Simulation summary

compound & symmetry & case & experiment & method & net magnetic moment μ [μB/atom] \\
\hline
CsUCuSe$_{3}$ & Cmcm & +0.5% (100) biaxial strain & - & PBEsol & 0.3 \\
CoNiCu$_{3}$ & Cm & +5.4% shear deformation between [001] and [010] & - & LDA & 0.4 \\
CoPt & P$\bar{3}$m1 & -0.5% (0001) biaxial strain & unstrained CoPt (CuAu type, P4/mmm): saturation moment per atom 1 μB (0 K, ordered state) & MS0 & 1.1 \\
GdCdAsO & P4/nmm & - & - & PBEsol+SOC & 1.7 \\
cubic perovskite TlMnF$_{3}$ & - & - & - & HSE06 & 0.0 \\
Sc$_{2}$MnCuSn$_{4}$ & Amm2 & - & - & PBEsol & 0.3 \\
Cs$_{2}$FeBrF$_{6}$ & I4/mmm & +2.4% strain along [110], no Poisson relaxation & - & HSE12 & 0.5 \\
Zr$_{2}$CrWTa$_{4}$C$_{8}$ & P$\bar{1}$ & -3% (001) biaxial strain & - & PBEsol & 0.1 \\
RbPrSe$_{2}$ & R$\bar{3}$m & at a pressure of 2 GPa & - & PBEsol & 0.5 \\
Co$_{6}$Al & R$\bar{3}$ & at a pressure of 6 GPa & - & r²SCAN & 1.5 \\
USn & P4/mmm & - & - & PBEsol+SOC & 0.9 \\
Fe8Pt6CoPd & P-1 & - & - & r²SCAN & 1.9 \\
BaCuCrAs₂ & I-4m2 & spins up-up-down & - & r²SCAN & 0.2 \\
Sc$_{2}$IrCo & P4/mmm & P4/mmm-ordered, unlike-pair fraction 67% & - & r²SCAN & 0.1 \\
Mn$_{2}$P$_{2}$O$_{7}$ & C2/m & lattice fixed to that of Co$_{2}$P$_{2}$O$_{7}$ & - & PBEsol & 0.9 \\
MoSnTe$_{4}$ & Cmc2$_{1}$ & lattice fixed to that of ZrSnTe$_{4}$ & - & mBEEF & 0.2 \\